Formula & Symmetry & Theory & E_f [eV per atom] \\
\hline
Hf2 N4 Sc1 Sr1 & #12 & r2SCAN & -1.78 \\
Cu5 O10 Re2 & #2 & r2SCAN & -1.12 \\
Ge2 N3 Na1 & #36 & r2SCAN & -0.33 \\
CsLaIrSi4 & Cmcm & r2SCAN & -0.57 \\
B3 C2 K1 N2 & #174 & r2SCAN+rVV10 & -0.79 \\
Ho2OCl3 & C2/m & r2SCAN+rVV10 & -3.00 \\
Ba2Ga2Se5 & Pbca & r2SCAN+rVV10 & -1.53 \\
Ge4 Hf2 Sc1 Se12 V1 & #6 & r2SCAN+rVV10 & -0.90 \\
B1 Cu1 Te2 & #33 & r2SCAN+rVV10 & 0.10 \\
Np2Te3 & Pnma & r2SCAN+rVV10 & -1.39 \\
CsLa2AgTe4 & P21/c & r2SCAN+rVV10 & -1.46 \\
Ba1 K12 S25 Sb1 Y13 & #146 & r2SCAN & -2.15 \\